| compound | case | theory | remark | excess stress per surface in the direction of the 5.25 Å cell edge (positive values tensile) [N/m] | surface excess stress per side of the slab, at right angles to the 5.25 Å cell axis (negative if compressive) [N/m] | absolute excess shear stress per surface along the 5.25 Å lattice vector [N/m] |
|---|---|---|---|---|---|---|
| slab model of the orthorhombic Pca21 Hf0.5Zr0.5O2 (011) surface (free-standing, 5 cation layers) | polar axis c, Hf and Zr in alternate planes, bare | r2SCAN+rVV10 | not checked against measurements; includes the effect of the field from its faces' net charge; it may have no barrier to the lower form; only metastable | -0.46 | 3.40 | 1.53 |